First-principles data

| Crystal | System | Theory | Remark | Effective phonon energy ħΩ in charge state 0, along the 0/-1 configuration coordinate [meV] | Franck–Condon shift d$_{FC}$ in charge state -1, from the geometry of charge state 0 [eV] | Huang–Rhys factor S for relaxation in charge state -1 from the geometry of charge state 0 | Effective phonon energy ħΩ in charge state -1, along the 0/-1 configuration coordinate [meV] | Emission FWHM at 0 K for electron capture in charge state 0 [eV] |
|---|---|---|---|---|---|---|---|---|
| ZB gallium arsenide | pair made of a Ga-site vacancy and S on the As site (V$_\text{Ga}$–S$_\text{As}$), spin-polarized, total moment 2 μB at charge state 0 and 1 μB at charge state -1 | HSE06 hybrid DFT | the spin is unsure; such values missed their lab check | 11 | 0.17 | 13 | 12 | 0.11 |